First-principles data

According to PET-OMat-S (machine-learned potential), Ta5Sn2C3 (R-3m) has an E_form of -0.4 eV/atom.
According to LDA, tetragonal RuCu₅ (#123) has an E_form of 0.1 eV/atom.
At the SevenNet-l3i5 (machine-learned potential) level, tetragonal BaSrHf₂O₆ (#121) shows an E_form of -3.4 eV/atom.
At the r2SCAN+D3(BJ) level, monoclinic C₉H₃Br₂NO₂S (#15) shows an E_form of -0.1 eV/atom.
At the WC level, monoclinic CsKIn₂O₂ (#8) (remark: doubtful: it includes the strain energy of another functional's geometry) shows an E_form of -1.1 eV/atom.
At the WC level, hexagonal HfZrAsP (#187) (remark: doubtful: it includes the strain energy of another functional's geometry) shows an E_form of -1.4 eV/atom.
According to vdW-DF-C09, monoclinic Sr₂Al₃GaSe₈ (#6) (remark: doubtful: it includes the strain energy of another functional's geometry) has an E_form of -1.3 eV/atom.
At the MS2 level, trigonal Lu₂C (#164) (remark: doubtful: it includes the strain energy of another functional's geometry) shows an E_form of -0.3 eV/atom.